Relaxed structures from a DFT study of the reaction SiH2Cl2* → SiH2Cl* + Cl* on Si-terminated Mo3Si(110) precovered with 3.7 N(CH3)2 per nm²

They can include metastable forms and reference structures, such as a clean host or a free molecule. Learned potentials proposed many of the starting structures, and made any amorphous part.

A slab (C10H30Mo48N5Si24), relaxed in rev-vdW-DF2 with the first 32 atoms held:
117
Lattice="11.9807 0 0 -3.9936 11.2955 0 0 0 22.5" pbc="T T F"
Si 5.99 0 6
Si 9.984 1.412 6
Si 1.997 2.824 6
Si 5.99 4.236 6
Si -1.997 5.648 6
Si 1.997 7.06 6
Si 5.99 8.472 6
Si -1.997 9.884 6
Mo 0.499 0.706 6.865
Mo 3.494 0.706 6.865
Mo -0.499 3.53 6.865
Mo 8.486 3.53 6.865
Mo 4.493 6.354 6.865
Mo 7.488 6.354 6.865
Mo 0.499 9.178 6.865
Mo 3.494 9.178 6.865
Mo 7.987 0.706 7.729
Mo 5.99 2.118 7.729
Mo 3.994 3.53 7.729
Mo 1.997 4.942 7.729
Mo 0 6.354 7.729
Mo -1.997 7.766 7.729
Mo 7.987 9.178 7.729
Mo 5.99 10.589 7.729
Mo 1.498 2.118 8.594
Mo 10.483 2.118 8.594
Mo 6.489 4.942 8.594
Mo 9.485 4.942 8.594
Mo 2.496 7.766 8.594
Mo 5.491 7.766 8.594
Mo -1.498 10.589 8.594
Mo 1.498 10.589 8.594
Si 0 0.007 9.449
Si 3.987 1.407 9.446
Si 7.992 2.834 9.428
Si 4.001 5.654 9.426
Si 7.978 7.055 9.422
Si 3.976 9.879 9.437
Si 0.009 4.227 9.454
Si -0.001 8.477 9.464
Mo 9.418 0.628 10.312
Mo 6.535 0.801 10.322
Mo 5.439 3.433 10.306
Mo 2.561 3.598 10.332
Mo 1.451 6.322 10.331
Mo -1.451 6.405 10.322
Mo -2.532 9.093 10.319
Mo 6.529 9.25 10.323
Mo 9.973 3.522 11.13
Mo 7.988 4.931 11.133
Mo 5.979 6.361 11.126
Mo 3.996 7.787 11.146
Mo 0.002 10.605 11.141
Mo 1.994 0.704 11.154
Mo -0.002 2.115 11.178
Mo 2.001 9.183 11.169
Mo 3.563 5.093 11.993
Mo 8.404 7.62 11.981
Mo 7.536 2.198 12.11
Mo 0.492 4.943 12.059
Mo -0.463 7.796 12.115
Mo 4.461 10.525 12.085
Mo 7.523 10.624 12.055
Mo 4.398 2.024 12.161
Si 5.934 4.163 12.643
Si 6.036 0.09 12.685
Si 9.934 1.342 12.691
Si 1.991 2.92 12.73
Si -2.063 9.836 12.716
Si -1.971 5.65 12.829
Si 6.03 8.47 12.821
Si 1.97 7.082 12.889
N -1.28 8.946 14.123
N 3.077 2.461 14.154
H 2.381 0.48 14.331
H 0.438 10.161 14.314
H 3.743 8.925 14.386
H -0.167 4.245 14.537
H 3.614 4.488 14.533
N 9.872 5.061 14.494
H 5.63 6.084 14.464
H 8.904 7.873 14.525
N 2.318 7.389 14.606
N 6.182 8.108 14.556
H 7.886 5.667 14.667
H 10.523 3.077 14.903
C -0.207 9.524 14.932
C 2.711 1.302 14.976
C -1.145 4.138 15.043
C -2.18 8.241 15.049
H 7.001 10.001 14.99
C 3.504 3.531 15.069
H 8.152 3.958 15.086
C 8.59 4.98 15.149
C 2.967 8.594 15.094
H 1.314 5.653 15.21
C 5.737 6.89 15.205
H 2.274 9.443 15.234
H 0.387 8.71 15.358
H 4.481 3.278 15.516
H -1.665 7.374 15.492
C 6.506 9.162 15.504
H 3.585 0.982 15.565
H 1.889 1.556 15.673
C 1.784 6.541 15.654
H 4.765 7.009 15.712
H -2.505 8.931 15.85
H -0.62 10.12 15.765
H 2.759 3.666 15.874
H 6.467 6.577 15.972
H 5.603 9.561 16.008
H -1 4.315 16.127
H 3.441 8.404 16.071
H 8.675 5.245 16.223
H 2.585 6.206 16.342
H 1.018 7.053 16.273
H 7.183 8.776 16.288
